Simulation summary

With r²SCAN+rVV10 with HSE06 band edges, we obtain for BP(110) [F-43m] with a MoB(001) [I41/amd] overlayer (remark: this method failed a lab check: a barrier's change between two metals on one substrate) an n-type barrier height of 0.937 eV and a p-type barrier height of 1.01 eV.
Calculations on Im-3m W(110) on P-3m1 BaMg2Sb2(0001), fit 2 with r²SCAN+rVV10 with HSE06 band edges (remark: this method failed a lab check: a barrier's change between two metals on one substrate) yield an n-type barrier height of 0.225 eV and a p-type barrier height of 0.941 eV.